Benchmark for OsSi2 (Cmce)

### Formation energy
| source | value | notes |
|---|---|---|
| MACE-MPA-0 (machine-learned potential) | -0.434 eV/atom | calculated |
| DFT (PBEsol) | -0.505 eV/atom | calculated |
| r2SCAN meta-GGA | -0.48 eV/atom | calculated |
| r2SCAN+rVV10 | -0.478 eV/atom | calculated |
| PET-OMat-S (machine-learned potential) | -0.433 eV/atom | calculated |
| expt. | -114.7 kJ/mol, or -0.3963 eV/atom | formation enthalpy |

### Density
| source | value | notes |
|---|---|---|
| r2SCAN meta-GGA | 9.66 g/cm³ | calculated |
| r2SCAN+rVV10 | 9.7 g/cm³ | calculated |
| expt. | 9.66 g/cm³ | orthorhombic |

### Band gap
| source | value | notes |
|---|---|---|
| DFT (PBEsol) | 0.79 eV | calculated |
| r2SCAN meta-GGA | 1.10 eV | calculated |
| DD-r2SCANH with spin-orbit coupling | 1.39 eV | calculated |
| optB86b-vdW | 0.73 eV | calculated |
| QSGW | 1.45 eV | calculated |
| TM | 0.88 eV | calculated |
| HSE06 hybrid DFT | 1.43 eV | calculated |
| an optimally tuned hybrid with spin-orbit coupling | 1.13 eV | calculated |
| HISS | 1.74 eV | calculated |
| r2SCAN+rVV10 | 1.12 eV | calculated |
| expt. | 1.4 eV | β-FeSi2 type, orthorhombic, 300 K, indirect |